First-principles data

According to DFT (PBE), Ti2AlSn (P63/mmc) has a computed band gap of 0.0 eV. According to SevenNet-l3i5 (machine-learned potential), HgSnGeO (R3m, rhombohedral) has a volume of 25 Å³/atom. At the LAK level, CsCl-type SiRu (Pm-3m) (at 3 GPa) shows a density of states within about 0.2 eV of the Fermi level of 0.118 states/eV per atom. According to r2SCAN meta-GGA, AlGa2P3 (Imm2) (at 8 GPa) has an elastic Debye temperature of 483.5 K.